Calculated properties

- MgNbGa2 in P4/mmm: DFT-PBEsol phonon-limited resistivity at 300 K 23.5 μΩ cm
- RbNa2H3 in Immm: DFT-r2SCAN static dielectric constant 8.3
- InGa3NAs3 in Pm, +1% biaxial strain in the (010) plane: AM05 density of states within about 0.2 eV of the Fermi level 0.059 states/eV per atom
- Na<sub>2</sub>PbCdCl<sub>6</sub> in R3: DFT-r2SCAN mean electronic relative permittivity 3.203, long-wavelength refractive index (mean over directions) 1.790, birefringence (extraordinary less ordinary index) 0.003